{"formula": "Ag9In2Ga intermetallic", "sg": "P4/mmm, no. 123", "case": "neutral He_i defect, 24-atom cell, from the pure elements", "xc": "DFT (PBEsol)", "ΔEf [eV]": 3.07}